First-principles data

Task: estimate the HISS result for a neutral Sc vacancy (next to 5 As and 1 Se) in Sc5As4Se [I4/m] (30-atom cell).
Answer: density of states within about 0.4 eV of the Fermi energy 0.052 states/eV per atom